Formula; Symmetry; Method; Result
monoclinic PtAlTe4; #12; r²SCAN+rVV10; "mean Bader basin volume (Pt) 20.8 Å³; mean Bader basin volume (Al) 7.6 Å³; mean Bader basin volume (Te) 32.1 Å³"
orthorhombic Ag3Au2Ge; #74; DFT-r2SCAN; "mean Bader basin volume (Ag) 17.4 Å³; mean Bader basin volume (Au) 19.9 Å³; mean Bader basin volume (Ge) 15.5 Å³"
orthorhombic La2Mg5; #72; DFT-r2SCAN; "mean Bader basin volume (La) 33.4 Å³; mean Bader basin volume (Mg) 26.6 Å³"
hexagonal Y2Rh3Ge; #194; DFT-r2SCAN; "mean Bader basin volume (Y) 14.7 Å³; mean Bader basin volume (Rh) 20.1 Å³; mean Bader basin volume (Ge) 16.2 Å³"
orthorhombic MnPdCu2; #59; DFT-r2SCAN; "mean Bader basin volume (Mn) 11.1 Å³; mean Bader basin volume (Pd) 17.0 Å³; mean Bader basin volume (Cu) 12.4 Å³"
monoclinic K3CuCd2F9; #12; r²SCAN+U; "mean Bader basin volume (K) 19.5 Å³; mean Bader basin volume (Cu) 8.7 Å³; mean Bader basin volume (Cd) 13.7 Å³; mean Bader basin volume (F) 15.0 Å³"
K2Pb2S3; I213; r²SCAN+rVV10; "mean Bader basin volume (K) 20.2 Å³; mean Bader basin volume (Pb) 32.2 Å³; mean Bader basin volume (S) 34.6 Å³"
orthorhombic Fr3AuSn4; #59; DFT-r2SCAN; "mean Bader basin volume (Fr) 48.8 Å³; mean Bader basin volume (Au) 33.9 Å³; mean Bader basin volume (Sn) 44.2 Å³"
orthorhombic Pt6Cu5Sn; #65; DFT-r2SCAN; "mean Bader basin volume (Pt) 17.4 Å³; mean Bader basin volume (Cu) 10.3 Å³; mean Bader basin volume (Sn) 13.3 Å³"
tetragonal Sr2Au7Zn; #115; DFT-r2SCAN; "mean Bader basin volume (Sr) 18.6 Å³; mean Bader basin volume (Au) 24.3 Å³; mean Bader basin volume (Zn) 15.3 Å³"
hexagonal LaNi2Rh3; #191; DFT-r2SCAN; "mean Bader basin volume (La) 19.7 Å³; mean Bader basin volume (Ni) 12.1 Å³; mean Bader basin volume (Rh) 17.3 Å³"
monoclinic LaTa(PO4)2(SO4); #9; DFT-r2SCAN; "mean Bader basin volume (La) 20.2 Å³; mean Bader basin volume (Ta) 9.2 Å³; mean Bader basin volume (P) 2.8 Å³; mean Bader basin volume (S) 3.4 Å³; mean Bader basin volume (O) 16.8 Å³"
Ca2Au4SnGe3; P-4m2; DFT-r2SCAN; "mean Bader basin volume (Ca) 14.7 Å³; mean Bader basin volume (Au) 25.9 Å³; mean Bader basin volume (Sn) 22.6 Å³; mean Bader basin volume (Ge) 19.4 Å³"
monoclinic BaPdGa; #12; DFT-r2SCAN; "mean Bader basin volume (Ba) 29.6 Å³; mean Bader basin volume (Pd) 25.8 Å³; mean Bader basin volume (Ga) 27.6 Å³"
Ta2Pt9Zn; P4/mmm; DFT-r2SCAN; "mean Bader basin volume (Ta) 11.6 Å³; mean Bader basin volume (Pt) 16.8 Å³; mean Bader basin volume (Zn) 10.5 Å³"
orthorhombic Sr3LaNi2O8; #38; r²SCAN+U; "mean Bader basin volume (Sr) 15.7 Å³; mean Bader basin volume (La) 18.1 Å³; mean Bader basin volume (Ni) 7.0 Å³; mean Bader basin volume (O) 12.6 Å³"
BaAg2GeAs; I4mm; DFT-r2SCAN; "mean Bader basin volume (Ba) 25.8 Å³; mean Bader basin volume (Ag) 21.5 Å³; mean Bader basin volume (Ge) 21.4 Å³; mean Bader basin volume (As) 26.1 Å³"
triclinic vanadium dioxide; #1; r²SCAN+U; "mean Bader basin volume (V) 6.9 Å³; mean Bader basin volume (O) 11.8 Å³"
monoclinic RbZn(HSeO3)2Br; #13; DFT-r2SCAN; "mean Bader basin volume (Rb) 26.6 Å³; mean Bader basin volume (Zn) 10.5 Å³; mean Bader basin volume (H) 1.6 Å³; mean Bader basin volume (Se) 16.2 Å³; mean Bader basin volume (Br) 39.1 Å³; mean Bader basin volume (O) 16.2 Å³"
monoclinic Na3CeMn2Se6; #12; DFT-r2SCAN; "mean Bader basin volume (Na) 9.6 Å³; mean Bader basin volume (Ce) 19.2 Å³; mean Bader basin volume (Mn) 12.2 Å³; mean Bader basin volume (Se) 34.8 Å³"
monoclinic K3NaIn2Br6; #12; r²SCAN+rVV10; "mean Bader basin volume (K) 21.8 Å³; mean Bader basin volume (Na) 10.5 Å³; mean Bader basin volume (In) 31.6 Å³; mean Bader basin volume (Br) 44.2 Å³"
monoclinic Ag2Ti4O9; #12; DFT-r2SCAN; "mean Bader basin volume (Ag) 20.1 Å³; mean Bader basin volume (Ti) 7.1 Å³; mean Bader basin volume (O) 13.1 Å³"
rhombohedral RbLuS2; #166; r²SCAN+rVV10; "mean Bader basin volume (Rb) 26.4 Å³; mean Bader basin volume (Lu) 13.9 Å³; mean Bader basin volume (S) 31.2 Å³"
orthorhombic Ca3Ga4; #71; DFT-r2SCAN; "mean Bader basin volume (Ca) 15.8 Å³; mean Bader basin volume (Ga) 31.4 Å³"
EuAsO4; I41/amd; DFT-r2SCAN; "mean Bader basin volume (Eu) 14.4 Å³; mean Bader basin volume (As) 7.7 Å³; mean Bader basin volume (O) 15.1 Å³"
triclinic Li8OsO6; #2; DFT-r2SCAN; "mean Bader basin volume (Li) 2.8 Å³; mean Bader basin volume (Os) 12.4 Å³; mean Bader basin volume (O) 15.1 Å³"
orthorhombic La2AuAl3; #69; DFT-r2SCAN; "mean Bader basin volume (La) 23.8 Å³; mean Bader basin volume (Au) 34.0 Å³; mean Bader basin volume (Al) 22.6 Å³"
orthorhombic CoIr5; #38; DFT-r2SCAN; "mean Bader basin volume (Co) 9.6 Å³; mean Bader basin volume (Ir) 14.6 Å³"
monoclinic LiRh(SO4)2; #12; DFT-r2SCAN; "mean Bader basin volume (Li) 3.3 Å³; mean Bader basin volume (Rh) 11.7 Å³; mean Bader basin volume (S) 3.6 Å³; mean Bader basin volume (O) 13.8 Å³"
tetragonal Sc3RhGa2; #123; DFT-r2SCAN; "mean Bader basin volume (Sc) 11.4 Å³; mean Bader basin volume (Rh) 24.8 Å³; mean Bader basin volume (Ga) 24.4 Å³"
TiCl3; P31; r²SCAN+U+rVV10; "mean Bader basin volume (Ti) 9.4 Å³; mean Bader basin volume (Cl) 29.1 Å³"
monoclinic Cu2P3O10; #11; DFT-r2SCAN; "mean Bader basin volume (Cu) 8.3 Å³; mean Bader basin volume (P) 2.8 Å³; mean Bader basin volume (O) 14.1 Å³"